{"formula": "monoclinic CuNbO4", "sg": "P2/c", "xc": "DFT-r2SCAN", "bulk modulus [GPa]": 136}
{"formula": "(111)-oriented monoclinic NaLa2SbO6 surface", "sg": "P2_1/c", "xc": "r2SCAN+U", "surface energy [J/m²]": 1.1}